| Compound | Symmetry | Case | Theory | Remark | Result | measured |
|---|---|---|---|---|---|---|
| antifluorite Na2S | Fm-3m | (110) face, 11.6 Å film | revPBE+D3 | - | valence band maximum below the vacuum level 4.41 eV | - |
| Ga3Al2As3Sb2 | I-4m2 | (100) face, 4.2 Å film | SCAN | doubtful: it includes the strain energy of another functional's geometry | surface energy γ 0.55 J m⁻² | - |
| B2 MgSc | Pm-3m | - | r²SCAN | - | enthalpy of formation -0.06 eV atom⁻¹ | - |
| ordered In0.5Al0.5N | P3m1 | - | r²SCAN | - | lattice parameter a 3.313 Å; c 16.33 Å | - |
| GaAl3PAs3 | R3m | (11-20) surface, 10.0 Å film | PET-OMAD-S (machine-learned potential) | - | surface energy γ 0.79 J m⁻² | - |
| WO3 | Pm-3m | N substituting for O, 16.7% N | r²SCAN | - | total magnetization of the cell 1 μ_B | - |
| La | I4/mmm | substitutional Sr, 1 in 36 | r²SCAN | - | substitution energy E_sub 0.29 eV | - |
| MgCd2S3 | Pmn21 | - | r²SCAN | - | average volume per atom 24.4 Å3/atom | - |
| InGaAl2P4 | Cm | (010) surface, 9.9 Å film | GGA-PBEsol | - | CBM depth below vacuum 4.38 eV | - |
| CuSn4 | Ccce | - | GGA-PBEsol | - | calculated energy band gap 0.00 eV | - |
| CdI2-type PdTe2 | - | (10-10) face, 14.0 Å film | GGA-PBEsol | - | surface energy γ 0.56 J m⁻² | - |
| VSnO4 | Cmmm | - | GGA-PBEsol | - | electronic DOS in a window of about ±0.4 eV centered on the Fermi energy 0.346 states/eV per atom; spin polarization near the Fermi level 97.82 %; maximum atom-resolved spin moment 1.000 μ_B | - |
| ordered Hf0.25Ti0.75 | - | thin film exposing the (0001) face, about 9 Å thick, with Zr for the outermost Hf | GGA-PBEsol | - | average nearest-neighbour interatomic distance 2.751 Å; out-of-plane distance between the outermost atoms 6.991 Å; substituent–host NN distance in the slab 2.870 Å | - |
| CaCuP | P6_3/mmc | (11-20) face, 6.0 Å film | GGA-PBEsol | - | CBM depth below vacuum 3.65 eV | - |
| NbW2 | P-3m1 | - | rVV10 | - | electronic DOS in a window of about ±0.2 eV centered on the Fermi energy 0.429 states/eV per atom | - |
| ilmenite CdSnO3 | R-3 | (11-20) surface, 5.5 Å film | PET-OMAD-S (machine-learned potential) | - | surface energy γ 1.08 J m⁻² | - |
| Al2NP | P3m1 | neutral antisite Al on the P sublattice, 36-atom cell | GGA-PBEsol | - | average nearest-neighbor outward relaxation at the defect site -0.016 Å; largest host-atom relaxation distance 0.542 Å | - |
| SrI2 | Pnma | (100) face, 6.3 Å film | GGA-PBE | - | CBM depth below vacuum 2.42 eV | - |
| SiO2 | Pna2_1 | (100) face, 10.2 Å film | LDA | - | CBM depth below vacuum 4.95 eV | SiO2 (phase not stated): electron affinity 0.9 eV |
| hieratite (K2SiF6) | - | Rb replacing K, 1 in 8 | r²SCAN | - | substitution energy E_sub 0.03 eV | - |
| PtNiGeSi | P2_1/m | - | GGA-PBEsol | doubtful: it includes the strain energy of another functional's geometry | enthalpy of formation -0.54 eV atom⁻¹ | - |
| TiSnS4 | Imma | (110) face, 10.0 Å film | HSE | - | calculated energy band gap 1.69 eV | - |
| TiSn2Se6 | P-3m1 | neutral Ti vacancy, 36-atom cell, from the pure elements | PET-MAD-S 1.6+D3(BJ) (machine-learned potential) | - | defect formation enthalpy ΔH_f 5.75 eV | - |
| HfSnO4 | P-42_1m | (100) face, 9.7 Å film | HSE06@PBE | - | calculated smallest direct gap 4.000 eV | - |
| Tl2CdGeTe4 | I-42m | (100) face, 12.5 Å film | GGA-PBEsol | - | surface energy γ 0.19 J m⁻² | - |
| ordered InSe0.5S0.5 | R3m | - | PBE+D3(BJ) | - | lattice parameter a 3.946 Å; c 24.41 Å; calculated density 5.154 g/cc; average nearest-neighbour interatomic distance 2.592 Å; mean interlayer spacing ⟨d⟩ 8.138 Å | - |
| Mo | Im-3m | (110) surface, 8.9 Å film | LDA | - | surface energy γ 3.42 J m⁻² | Mo (bcc, Im-3m): mean surface energy 2.2 J/m² |
| FePd | P6_3/mmc | neutral Pd vacancy, 36-atom cell, Fe-rich | LDA | doubtful: it includes the strain energy of another functional's geometry | defect formation enthalpy ΔH_f 2.52 eV | - |
| SnHgSe2 | Cm | freestanding sheet, 1 layer | PBE+D3(BJ) | - | CBM depth below vacuum 4.26 eV | - |
| YBiSSe2 | R3m | - | PBE+D3(BJ) | - | enthalpy of formation -1.23 eV atom⁻¹ | - |
| 2H-WS2 | P6_3/mmc | N replacing S, under +2% of biaxial strain in the (0001) plane, 1 in 16 | r²SCAN | doubtful: it includes the strain energy of another functional's geometry | substitution energy E_sub 1.59 eV | - |
| LaSi2NbO8 | I-4m2 | neutral Si vacancy (site 1 of 2), 36-atom cell | HSE06@PBE | - | calculated max. energy gap near E_F 2.331 eV; calculated HOMO-LUMO energy gap ΔE_HL 1.703 eV; total magnetization of the cell 4 μ_B; maximum atom-resolved spin moment 0.345 μ_B | - |